[DFT-PBEsol] t-HfO2 (space group P42/nmc) with 12.5% Si placed in adjacent cation planes in turn, the planes perpendicular to c of the polar phase, fully relaxed Hf28Si4O64 supercell (remark: the same calculation in r2SCAN+rVV10 missed its lab check; the tetragonal cell is distorted, and is tetragonal only on average): energy relative to the antipolar Pbca phase = -116.8 meV per formula unit